| formula | case | theory | remark | E_seg at the most stable site (reference: most stable site in bulk Ru, negative = bound) [eV] |
|---|---|---|---|---|
| Cu at the (10-11)[1-210] symmetric tilt grain boundary in hcp Ru | 1.52 solute atoms per nm² | r²SCAN | this method missed its lab check | -0.54 |